Simulation summary

r²SCAN ΔSCF on r²SCAN+rVV10 geometries predicts that a surface Ga atom (bonded to 2 O and 2 F, and to Cl of the adsorbate; 1.2 Å below the adsorbate-free surface's top heavy atom; one of 2 alike) beside reacted SiMe3Cl (split into C3H9Si (on F) and Cl (on Ga)) on β-Ga2O3(010) fluorinated with 2.9 terminal F and 8.7 bridging F per nm² (surface coverage 0.73 nm⁻²) (remark: its lab check passed, but had no case like this; the surface is metastable, as it has a lower form; other products may be lower) has a Ga 2p3/2 binding energy shift relative to the substrate peak of 0.89 eV, a Ga 2p3/2 BE shift from the substrate line (initial-state part only) of 0.69 eV and a final-state component of the Ga 2p3/2 CLS (referenced to the substrate line) of 0.20 eV.